Computed values

## single Sr atom on free-standing ML 1H-WS2 with an in-plane S divacancy, both vacancies in the top face at adjacent sites, at the site where it settles coming from above
r²SCAN+rVV10 results
remark: this method missed its lab check
vertical displacement from the sheet midplane, upward positive: 2.79 Å

## V_Si close to the interface of Si grown pseudomorphically on Si0.75Ge0.25(001), 2.1-Å depth into Si0.75Ge0.25 relative to interface 1, bonded to 4 Si atoms
DFT-HSE06 results
remark: one site in one model; this method missed its lab check
isotropic Si-29 hyperfine coupling constant of the atom with the largest spin density, charge state +1: -282.9 MHz

## 4H-SiC (P63mc), Sr on Si's site, 4H polytype, quasi-cubic (k) Si site, charge -2
r²SCAN + T-matrix results
remark: not checked against measurements; the defect's scattering is probably a little low; a charged defect's resonance can depend on the cell's size
f_res,min from the phonon scattering phase shifts, sharp or broad resonance: 3.3 THz

## diamond cubic elemental silicon (Fd-3m), Zn–Co complex (Zn_Si–Co_i), charge 0, spin 1/2, about Cs symmetry, nucleus: Si with 3 Si at 2.33 to 2.37 Å, 1 Zn at 2.44 Å and 1 Co at 2.64 Å, 2.64 Å from the atom with the most spin, mean of 2 alike
DFT-HSE06 results
remark: the ground state is unsure; may be spin-contaminated; the isotropic part lacks core polarization
²⁹Si HFC A_xx (principal value of smallest magnitude): -7.01 MHz
median-magnitude eigenvalue of A(²⁹Si): -20.7 MHz
largest-magnitude principal value of the ²⁹Si hyperfine tensor: -22.8 MHz

## carbon (C) (Fd-3m), substitutional Cr atom, charge 0, spin 1, about Td symmetry, nucleus: Cr with 12 C at 1.78 to 2.57 Å, part of the defect and with the most spin
PBEsol on HSE06 geometries results
remark: transition-metal guests' couplings missed their lab check; the orbital term is left out, and may be large
⁵³Cr isotropic HFCC a_iso: 9.66 MHz
chromium-53 anisotropic hyperfine coupling T (A∥ = a_iso + 2T): 0.00 MHz

## wurtzite BeO with 4.17% Zn on the cation sublattice, unstressed, one Be46Zn2O48 SQS, uniform polarity inversion across the flat-layer hexagonal state
r²SCAN+rVV10 results
P_s = ΔP/2 along the c axis: 122.3 μC cm⁻²
average anion displacement relative to the cations: 1.079 Å
path-averaged effective charge of an anion: -1.98 e

## CuAlP2Se6 (monolayer, CuInP2S6-type), in a form with the mobile ion in the middle plane, moved towards the phosphorus, on the polar form's lattice
DFT-r2SCAN results
remark: not checked against measurements
energy measured from the polar state: 102.32 meV per 10-atom cell

## zinc-blende GaAs (F-43m), Cu on Ga's site next to interstitial H, charge -1, atom: Cu with 1 H at 1.72 Å and 3 As at 2.32 Å, part of the defect
PBEsol ΔSCF on r²SCAN geometries results
remark: such values missed their lab check, which had only other elements; one k-point can split like atoms by about 0.3 eV
Cu 2p core-level binding energy shift relative to substitutional Cu on the Ga site in charge state -2: 0.57 eV

## bare (10-10) facet of hexagonal wurtzite ZnO, O atom (in CH3O; bonded to C, and to 2 Zn of the surface) of the adsorbed product of the step MeOH → OMe* + H* (MeOH dissociates at a bond to H), θ = 0.75 nm⁻²
PBEsol ΔSCF on r²SCAN+rVV10 geometries results
remark: the product may have lower forms
O 1s BE (vs. E_vac of the adsorbate-free surface, one-point calibration to experiment): 536.18 eV
ΔE_B(O 1s) relative to the substrate line: 0.57 eV

## β-Si3N4(0001) surface terminated with 6.0 NH2 and 6.0 NH per nm², band of the N-H stretch of weakly hydrogen-bonded NH bonded to two Si (2 modes per cell) at the reacting site before the step N-H* + SiCl4 → N-SiCl3* + HCl, cell area 1.5 nm²
rev-vdW-DF2 results
average length of the stretching bonds: 1.032 Å

## SiHCl2 adsorbed on Si-terminated MnP-type RhSi(011) (axes b < a < c) precovered with 4.4 CH2CHCH2 per nm², 1.58 nm² cell
rev-vdW-DF2 results
remark: this method missed its lab check on clean surfaces; the layer rearranges into a higher form than its reference, and a lower one may exist; an adsorbed state may be short-lived
adsorption energy difference from the bare surface (positive if weaker): 1.05 eV

## titanium monosilicide (TiSi) (Pnma), vacancy-mediated migration of In, Si-site substitution plus Si vacancy, b < c < a cell convention, element-rich limits at the elemental phases or spontaneous vacancy onset, ignoring other compounds
optB86b-vdW on r²SCAN geometries results
remark: the same calculation in r2SCAN missed its lab check; diffusion in real samples may be far faster
diffusion activation energy at the equilibrium vacancy concentration under Ti-rich conditions: 4.11 eV
diffusion activation energy at the equilibrium vacancy concentration under Si-rich conditions: 5.65 eV

## Ta(NMe2)5 adsorbed on Ge(100)-(2×1), with one H on each dimer atom, molecularly adsorbed at 0.78 per nm²
r²SCAN+rVV10 results
remark: at best metastable, as a reacted form is lower in r2SCAN+rVV10
E_def,surf: 0.02 eV
distortion energy of the adsorbate, E_dist,ads: 0.03 eV
interaction energy of the deformed adsorbate and surface: -0.86 eV
nonlocal dispersion component of E_ads: -0.67 eV

## reaction Rh(CH2CHCH2)(CO)2* → Rh(CO)2* + CH2CHCH2* on the Al/Rh termination of RhAl(110) precovered by CH3CH(CH2)CH3 at 2.0 per nm², surface cell area 1.01 nm²
rev-vdW-DF2 results
remark: the layer rearranges into a higher form than its reference, and a lower one may exist
r(Rh···C) of the scissile bond in the transition structure: 3.52 Å
imaginary frequency of the transition state (magnitude, rigid slab): 37 cm-1
net adsorbate charge at the transition state from Bader analysis: -1.52 e
ZPE correction to E_a,fwd: -0.03 eV

## TiTaN2 (I4_1/amd), vacancy-mediated migration of Ge, ordered alloy, substitutional on the N site, paired with a N vacancy
RPBE on r²SCAN geometries results
remark: the same calculation in r2SCAN missed its lab check
extrinsic diffusion activation energy (fixed vacancy concentration): 2.07 eV

## one chlorine atom introduced into the amorphous Ru70Ta30 structure, in one cell, at the highest saddle of the easiest endless path, with nearby atoms Ru 2.22, Ta 2.30, Ta 2.42, Ru 2.44, Ru 2.61, Ta 2.77, Ta 2.79 Å away, without zero-point energy
PBEsol on rescaled r²SCAN geometries results
remark: not checked against measurements; for H in metallic glasses such barriers are mostly above the measured ones; a learned potential made the glass
activation energy of permeability (per atom, from Cl2 gas): 2.86 eV

## SiH2Br2 + AlH3 → SiH3Br + AlH2Br (gas-phase ligand exchange)
ωB97X-D3(BJ) results
ΔS‡(298 K, 1 bar) relative to separated reactants on the singlet surface: -145.5 J/(mol K)
ZPE(TS) − ΣZPE(isolated reactants) for the singlet path: 11.1 kJ mol⁻¹

## one Se atom on free-standing monolayer h-BN with a single B vacancy whose 3 rim atoms are replaced by O
transition-state theory on rev-vdW-DF2 on r²SCAN+rVV10 geometries results
remark: not checked against measurements; bonds of the sheet break open; the atom probably desorbs more easily than it passes; rough, by a factor of ten or more; no tunnelling
lg(k_cross/s⁻¹) for the barrier through the sheet (from the landing site, 25 °C): -44.4
lg(k_cross/s⁻¹) for the barrier through the sheet (from the landing site, 400 °C): -13.2

## amorphous Ga-Zn oxide (Ga:Zn = 1:1), Zn atom (bonded to 4 O; 2.55 Å from the defect) at interstitial H (charge +1; as a hydroxyl; nearest metals Zn at 2.3 Å, Zn at 2.3 Å, Ga at 2.4 Å, Zn at 2.5 Å and Ga at 3.0 Å)
DFT-r2SCAN results
remark: such values missed their lab check; a learned potential made the glass; the sign means little, as η is near 1
⁶⁷Zn NMR quadrupolar coupling parameter C_Q: 18.2 MHz
asymmetry parameter of the nuclear quadrupole interaction: 0.92

## Hf(NMe2)4 adsorbed on bare monoclinic ZrO2(001), coverage 0.93 per nm², intact
r²SCAN+rVV10 results
remark: partly dissociated, with a bond stretched by over 18%; the clean slab may have lower forms
sum of the net atomic Bader charges over the adsorbate: 0.17 e
vacuum energy level shift on adsorption: -0.91 eV

## α-cristobalite SiO2(101) with 4.9 single silanols per nm², reaction O-H* + Ni(EtCp)2 → O-Ni(EtCp)* + EtCpH (first ligand exchange), 1.63 nm² cell
rev-vdW-DF2//r²SCAN+rVV10 results
remark: r2SCAN+rVV10 missed its lab check on barriers; a higher saddle may lie on the way
activation barrier relative to the adsorbed state: 0.94 eV
energy of the transition state above the separated reactants: 0.21 eV
reverse barrier height with respect to the products in their adsorbed state: 0.47 eV
overall energy barrier including desorption (largest rise from any state to a later one): 1.01 eV

## rs-GaN with 12.5 cation% Zn and 4.17 cation% W, fully relaxed, single Ga40Zn6W2N48 SQS
DFT-r2SCAN results
remark: not checked against measurements
cell length a: 4.251 Å

## (001)-oriented polar orthorhombic Hf0.5Zr0.5O2 (space group Pca2_1) between short-circuited titanium-terminated TiN(111) electrodes, 8 cation planes thick, ordered alloy, rock-salt TiN strained to fit the film, abrupt single-domain model, polarization counted from cubic fluorite, with 1/2 O added and 1/2 H added for each outermost cation at its top interface, polarized away from the top interface
LDA on r²SCAN+rVV10 geometries results
remark: not checked against measurements; the film became distorted at an interface; the reference film became distorted at an interface
top-interface CBO shift from the stoichiometric-interface value: -0.11 eV

## amorphous 3:1:2 indium-gallium-zinc oxide, O atom (bonded to 1 In, 1 Ga and 2 Zn; 2.90 Å from the defect) at an O vacancy holding two H (charge 0; as two H on metals; the missing O was bonded to 1 In and 2 Zn; nearest metals Zn at 2.0 Å, In at 2.0 Å, Zn at 2.3 Å, In at 3.2 Å and Ga at 3.5 Å)
HSE06 on r²SCAN geometries results
remark: such values missed their lab check; a learned potential made the glass; the sign means little, as η is near 1
¹⁷O quadrupolar coupling constant C_Q: -1.87 MHz

## adsorbate-free Al (111) facet, B atom (in BH2; bonded to 2 H, and to 3 Al of the surface) of the adsorbed product of the step BH3 → BH2* + H*, θ = 0.91 nm⁻²
r²SCAN ΔSCF on r²SCAN+rVV10 geometries results
remark: not checked against measurements; the product may have lower forms
shift in B 1s core ionisation energy (binding energy plus adsorbate-free surface work function) relative to boron attached to 3 H in BH3 gas: -6.42 eV
initial-state B 1s binding energy shift (vs. B bound to 3 H in gaseous BH3, work function of the adsorbate-free surface added): -0.95 eV
final-state (FS) term of the B 1s CLS (ref. B bound to 3 H in BH3 gas, adsorbate-free surface WF added): -5.47 eV

## reaction H2* → 2 H* on Rh(211) precovered with 2.2 hfac per nm², 1.78 nm² cell, hfac: hexafluoroacetylacetonate
RPBE//rev-vdW-DF2 results
remark: not checked against measurements; it may split as it lands; the layer rearranges into a lower form than its reference; the search may have missed a lower arrangement of the layer
reaction energy for separately adsorbed reactants and products: -0.68 eV

## amorphous 1:4:1 indium-gallium-zinc oxide, O atom (bonded to 2 In and 2 Ga; 3.28 Å from the defect) at an O vacancy (charge 0; the missing O was bonded to 3 Ga; nearest metals Ga at 1.5 Å, Ga at 1.7 Å, Ga at 2.5 Å, Ga at 3.3 Å and Ga at 3.5 Å)
DFT-r2SCAN results
remark: not checked against measurements; a learned potential made the glass; with the core hole its sign may differ
initial-state contribution to the O 1s binding energy shift from the average over O atoms in the defect-free film: 0.19 eV
O 1s BE shift (initial state only, same atom, defective minus pristine): -0.19 eV

## orthorhombic Pmc2₁ MgZnO2 with In at 2.6×10²¹ cm⁻³ on 12.5% of Mg sites, ordered alloy, neutral dopants in a periodic supercell, undoped r2SCAN lattice parameters, without SOC
DFT-r2SCAN results
remark: the same calculation in HSE06 missed its lab check
calculated change in the gap between the host-like VBM and CBM on doping: -0.438 eV

## Ti on Al's site with added H near the interface of amorphous Al2O3 on amorphous InGaZnO4, 1.3 Å into the amorphous Al2O3 from interface 1
DFT-HSE06 results
remark: one site in one model
net spin polarization N↑ − N↓ in charge state 0: 0.00 Bohr magnetons

## dissociation step [Sr(HSO4)(H2O)7]⁺ = [Sr(SO4)(H2O)7] + H⁺ (aqueous), ligand, in any protonation state: sulfate
LC-ωPBE-D3(BJ)/SMD//B3LYP-D4 with no outer waters and a literature proton hydration energy results
remark: the same calculation in ωB97M-V/SMD missed its lab check; the method's mean absolute error on like measurements is 4.1 log units
dissociation constant (pKa, 25 °C): 3.0

## cleavage of the Ge-H bond of Ge(SiH3)3-H (a cluster model of SiGe) by HF2⁻ with NH4⁺ in aqueous solution, 3 extra explicit H2O, [preassociated etchant] = 1 M, direct route, no adduct
r²SCAN-D4/SMD//B3LYP-D4 results
remark: this method missed its lab check; the change with temperature is unreliable; ωB97M-V's barriers for Ge and SiGe are far above those from measured etch rates
lg(k/s⁻¹) per bond from Eyring theory at 80 °C and c(preassociated etchant) = 1 mol/L: -6.9

## CNH(ads) → CN(ads) + H(ads) on Si-terminated IrSi(011), axes b < a < c, at an Si precoverage of 15.3 nm⁻², surface cell area 1.57 nm²
r²SCAN+rVV10//rev-vdW-DF2 results
remark: the same calculation in rev-vdW-DF2 missed its lab check on clean surfaces' barriers; the barrier may be far too high, as the path may not begin at the reactant's lowest pose; the layer is metastable
transition-state destabilization relative to the clean surface, both energies referenced to the gas (positive = less stable): -0.06 eV